DFT results

With r²SCAN, we obtain for Ga3AlN3P in R3m (remark: without LO-TO splitting) a highest-frequency Γ mode without LO–TO splitting of 603 cm-1.

With N12, we obtain for LiNbOsPb in F-43m (remark: without LO-TO splitting) a highest-frequency Γ mode without LO–TO splitting of 407 cm-1.

With vdW-DF-cx, we obtain for BaLaTe2 in R-3m (remark: without LO-TO splitting) a highest-frequency Γ mode without LO–TO splitting of 145 cm-1.

Calculations on Ta2MoCO2 in Pm with PBEsol (remark: without LO-TO splitting) yield a highest-frequency Γ mode without LO–TO splitting of 765 cm-1.

With PET-OMat-S (machine-learned potential), we obtain for tetragonal YC2 in I4/mmm (+2% (001) biaxial strain) (remark: without LO-TO splitting) a highest-frequency Γ mode without LO–TO splitting of 1644 cm-1.

With MACE-MPA-0 (machine-learned potential), we obtain for RuCo2Ni2 in R-3m (+1.6% biaxial (0001) strain at constant perpendicular cell length) (remark: without LO-TO splitting) a highest-frequency Γ mode without LO–TO splitting of 233 cm-1.

With MACE-MPA-0 (machine-learned potential), we obtain for Ga2SbB2P5 in Cm (in the Ga2AlB2P5 lattice) (remark: without LO-TO splitting) a highest-frequency Γ mode without LO–TO splitting of 533 cm-1.

Calculations on Ga5As4Sb in R3m (at 6 GPa) with PBEsol (remark: without LO-TO splitting) yield a highest-frequency Γ mode without LO–TO splitting of 289 cm-1.

Calculations on CsSrCO3F in P-6m2 with PBEsol (remark: without LO-TO splitting) yield a highest-frequency Γ mode without LO–TO splitting of 1433 cm-1.

Calculations on PS in C2/c (at 2 GPa) with rVV10 (remark: without LO-TO splitting) yield a highest-frequency Γ mode without LO–TO splitting of 441 cm-1.

With rVV10, we obtain for Mo3S5Te in P31m (remark: without LO-TO splitting) a highest-frequency Γ mode without LO–TO splitting of 393 cm-1.

With r²SCAN, we obtain for CsPb2F5 in I4/mmm (remark: without LO-TO splitting) a highest-frequency Γ mode without LO–TO splitting of 307 cm-1.

Calculations on SbSO in I4/mmm (-2% uniaxial strain along [110]) with AM05 (remark: without LO-TO splitting) yield a highest-frequency Γ mode without LO–TO splitting of 503 cm-1.

With HSE06, we obtain for HfAl2 in Cmmm (remark: without LO-TO splitting) a highest-frequency Γ mode without LO–TO splitting of 329 cm-1.

Calculations on BaSr3Ga4In4 in Pm with r²SCAN (remark: without LO-TO splitting) yield a highest-frequency Γ mode without LO–TO splitting of 170 cm-1.

With PBEsol, we obtain for Ag3As11 in Cm (remark: without LO-TO splitting) a highest-frequency Γ mode without LO–TO splitting of 269 cm-1.

Calculations on BeHg2ZnTe4 in R3m (+2.4% (10-10) biaxial strain) with PBEsol (remark: without LO-TO splitting) yield a highest-frequency Γ mode without LO–TO splitting of 441 cm-1.

With MACE-MPA-0 (machine-learned potential), we obtain for Mg2Cu3Sb in R-3m (remark: without LO-TO splitting) a highest-frequency Γ mode without LO–TO splitting of 262 cm-1.

Calculations on Ta3Cu in P4/mmm with r²SCAN (remark: without LO-TO splitting) yield a highest-frequency Γ mode without LO–TO splitting of 181 cm-1.

With AM05, we obtain for RbF2 in I4/mmm (+1% axial strain in the [100] direction) (remark: without LO-TO splitting) a highest-frequency Γ mode without LO–TO splitting of 419 cm-1.

Calculations on InGa4AlP6 in P3m1 with PET-OMat-S (machine-learned potential) (remark: without LO-TO splitting) yield a highest-frequency Γ mode without LO–TO splitting of 443 cm-1.

With r²SCAN, we obtain for ScTiP2 in R-3m (at 20 GPa) (remark: without LO-TO splitting) a highest-frequency Γ mode without LO–TO splitting of 449 cm-1.

Calculations on La4O in Pm-3m (-0.8% biaxial strain in the (110) plane) with HISS (remark: without LO-TO splitting) yield a highest-frequency Γ mode without LO–TO splitting of 242 cm-1.

Calculations on CaLiLuIn in F-43m with SevenNet-l3i5 (machine-learned potential) (remark: without LO-TO splitting) yield a highest-frequency Γ mode without LO–TO splitting of 194 cm-1.